First-principles data

Within ωB97X-D3(BJ), gaseous HfCl3(OiPr)⁻ (doublet, anion of: trichloro(isopropoxo)hafnium) is found to have a zero-point energy of 2.747 eV.
gaseous ScS⁻ (singlet, anion of: scandium monosulfide) was studied in ωB97X-D3(BJ), where its zero-point energy equals 0.034 eV and its harmonic wavenumber equals 555 cm-1.
Within ωB97X-D3(BJ), gaseous AlHBr2⁻ (doublet, anion of: dibromohydridoaluminium) is found to have a zero-point energy of 0.225 eV.
gaseous Ge(allyl)Cl3⁺ (doublet, cation of: (allyl)trichlorogermane) was studied in ωB97X-D3(BJ), where its zero-point energy equals 2.031 eV.
gaseous SiMe3(acac)⁻ (doublet, anion of: (acetylacetonato)trimethylsilane) was studied in ωB97X-D3(BJ), where its zero-point energy equals 6.035 eV.
gaseous MoCl4Br⁺ (singlet, cation of: bromotetrachloromolybdenum) was studied in ωB97X-D3(BJ), where its zero-point energy equals 0.194 eV, its lowest harmonic wavenumber equals 20 cm-1 and its highest harmonic wavenumber equals 468 cm-1.
gaseous TeCl(OEt) (name: chloro(ethoxo)tellurium) was studied in ωB97X-D3(BJ), where its zero-point energy equals 1.954 eV.
gaseous OsMe2⁻ (quartet, anion of: dimethylosmium) was studied in ωB97X-D3(BJ), where its zero-point energy equals 1.803 eV.
gaseous HfCp2H⁺ (singlet, cation of: bis(cyclopentadienyl)hydridohafnium) was studied in ωB97X-D3(BJ), where its zero-point energy equals 4.824 eV.
gaseous Si(allyl)F3 (name: (allyl)trifluorosilane) was studied in ωB97X-D3(BJ), where its zero-point energy equals 2.197 eV.
Within ωB97X-D3(BJ), gaseous IrCp(C4H6)⁻ (doublet, rearranged, anion of: (butadiene)(cyclopentadienyl)iridium) (remark: the ion is at best metastable) is found to have a zero-point energy of 4.586 eV.
gaseous GeHMe3⁺ (doublet, cation of: trimethylgermane) was studied in ωB97X-D3(BJ), where its zero-point energy equals 3.128 eV.
gaseous InH3(OH2)⁺ (doublet, in loosely held pieces, cation of: aquatrihydridoindium) was studied in ωB97X-D3(BJ), where its zero-point energy equals 1.062 eV, its lowest harmonic wavenumber equals 121 cm-1 and its highest harmonic wavenumber equals 3880 cm-1.
gaseous TiF4(OH2)⁺ (doublet, in loosely held pieces, cation of: aquatetrafluorotitanium) was studied in ωB97X-D3(BJ) (remark: DFT may falsely share the charge between the ion's pieces), where its zero-point energy equals 0.779 eV, its lowest harmonic wavenumber equals 31 cm-1 and its highest harmonic wavenumber equals 3576 cm-1.
gaseous AlHF2 (name: difluorohydridoaluminium) was studied in ωB97X-D3(BJ), where its zero-point energy equals 0.322 eV.
Within ωB97X-D3(BJ), gaseous PdCl2⁻ (doublet, anion of: palladium dichloride) is found to have a zero-point energy of 0.049 eV.
Within ωB97X-D3(BJ), gaseous SnCl2(OtBu) (name: (tert-butoxo)dichlorotin) is found to have a zero-point energy of 3.497 eV.
Within ωB97X-D3(BJ), gaseous CFI3 (name: fluorotriiodomethane) is found to have a zero-point energy of 0.235 eV, a lowest harmonic wavenumber of 104 cm-1 and a highest harmonic wavenumber of 1075 cm-1.
gaseous BEt3 (name: triethylborane) was studied in ωB97X-D3(BJ), where its zero-point energy equals 5.467 eV.
Within ωB97X-D3(BJ), gaseous FeF2(CO)2 (name: dicarbonyldifluoroiron) is found to have a zero-point energy of 0.472 eV, a lowest harmonic wavenumber of 40 cm-1 and a highest harmonic wavenumber of 2282 cm-1.
Within ωB97X-D3(BJ), gaseous CuBr⁻ (doublet, anion of: copper monobromide) is found to have a zero-point energy of 0.013 eV and a harmonic wavenumber of 213 cm-1.
gaseous NCl2Br⁻ (doublet, much stretched, anion of: bromodichloroamine) was studied in ωB97X-D3(BJ), where its zero-point energy equals 0.125 eV.
gaseous SnMe2(tBu)⁺ (singlet, cation of: (tert-butyl)dimethyltin) was studied in ωB97X-D3(BJ), where its zero-point energy equals 5.270 eV.
Within ωB97X-D3(BJ), gaseous GeH3(SH) (name: (sulfanyl)germane) is found to have a zero-point energy of 0.899 eV, a lowest harmonic wavenumber of 168 cm-1 and a highest harmonic wavenumber of 2756 cm-1.
Within ωB97X-D3(BJ), gaseous MoF2Cl4⁺ (doublet, cation of: tetrachlorodifluoromolybdenum) is found to have a zero-point energy of 0.292 eV, a lowest harmonic wavenumber of 58 cm-1 and a highest harmonic wavenumber of 771 cm-1.
Within ωB97X-D3(BJ), gaseous MoCl(CO)5⁻ (singlet, anion of: pentacarbonylchloromolybdenum) is found to have a zero-point energy of 1.148 eV.
gaseous ReOF2⁻ (triplet, anion of: difluorooxorhenium) was studied in ωB97X-D3(BJ) (remark: a ground state's spin is unsure), where its zero-point energy equals 0.158 eV.
Within ωB97X-D3(BJ), gaseous V(OiPr)3 (name: triisopropoxovanadium) is found to have a zero-point energy of 8.051 eV.
Within ωB97X-D3(BJ), gaseous Ir(iPr-amd)(CO) (name: carbonyl(N,N'-diisopropylacetamidinato)iridium) is found to have a zero-point energy of 6.942 eV.
Within ωB97X-D3(BJ), gaseous Ru(C6H6)(chd) (name: (benzene)(1,3-cyclohexadiene)ruthenium) is found to have a zero-point energy of 6.258 eV.
Within ωB97X-D3(BJ), gaseous RuO2I⁻ (singlet, anion of: iododioxoruthenium) is found to have a zero-point energy of 0.175 eV.
Within ωB97X-D3(BJ), gaseous PdF4⁻ (doublet, anion of: palladium tetrafluoride) is found to have a zero-point energy of 0.207 eV, a lowest harmonic wavenumber of 61 cm-1 and a highest harmonic wavenumber of 648 cm-1.